{"formula": "tetragonal HgAg2SiSe4", "sg": "No. 121", "xc": "HSE", "calculated band gap E_g [eV]": 0.93}
{"formula": "monoclinic RuSb3O7", "sg": "No. 5", "xc": "r²SCAN", "maximum on-site magnetic moment [Bohr magnetons]": 0.68, "saturation magnetization [T]": 0.00, "lowest energy among non-FM spin configurations, referenced to FM [meV per magnetic atom]": -20}